Computed values

compound & system & theory & remark & result \\
\hline
Fd-3m Ge_(1−x)Mg_x with x = 1.56% (6.8×10²⁰ substitutional Mg atoms per cm³) & periodic neutral impurities, r2SCAN lattice of the undoped host, spin-orbit coupling neglected, conduction band minimum taken at the L point & HSE06 on r2SCAN geometries & not checked against measurements & valence band edge shift due to doping (lowest split component) -0.687 eV; spectral weight in the lowest-energy level arising from valence band edge splitting 14 %; shift of the second-lowest VBM sublevel (doped − undoped) 0.256 eV; spectral weight w of the second-lowest-lying state split from the VB edge 84 % \\
AlN (P63mc) with Te on 1.39% of the N sites (6.7×10²⁰ cm⁻³) & periodic array of neutral dopants, at the undoped r2SCAN lattice, site symmetry m, no spin-orbit coupling & LAK on r2SCAN geometries & not checked against measurements & energy shift on doping of the lowest component of the split valence band maximum in the minority-spin channel -0.102 eV; minority-spin spectral weight of the lowest level of the split valence band edge 79 %; ΔE$_{VBM}$ (doped − undoped, 2nd-lowest sublevel, minority spin) 0.570 eV; spectral weight of the second-lowest minority-spin level derived from the valence-band edge 16 % \\
B-doped In$_{2}$O$_{3}$ (Ia-3, 6.25% of In sites substituted, 1.9×10²¹ cm⁻³) & neutral dopants periodically arranged on sites of symmetry 1 with 6-fold oxygen coordination, undoped lattice constants from r2SCAN, SOC omitted & DFT (r2SCAN) & not checked against measurements; another form is close in energy, and other methods may prefer it & valence band edge shift due to doping (lowest split component) -0.014 eV; spectral weight in the lowest-energy level arising from valence band edge splitting 13 %; shift of the second-lowest VBM sublevel (doped − undoped) 0.063 eV; spectral weight w of the second-lowest-lying state split from the VB edge 41 %; doping shift of the third-lowest level of the split valence-band edge 0.308 eV; third-lowest split VB-edge level spectral weight 8 % \\
AlN (P63mc) at a doping level of 1.3×10²¹ cm⁻³ (2.78% substitution of N by Se) & neutral-dopant supercell, cell held at the pristine r2SCAN lattice, mirror-only site symmetry, spin-orbit coupling omitted & DFT (r2SCAN) & not checked against measurements & dopant-induced shift ΔE of the lowest-lying sublevel of the majority-spin valence-band edge -0.553 eV; share of the majority-spin VBM spectral weight carried by the lowest split level 8 %; ΔE$_{VBM}$ (doped − undoped, 2nd-lowest sublevel, maj. spin) 0.030 eV; majority-spin spectral weight of the second-lowest VBM sublevel 88 % \\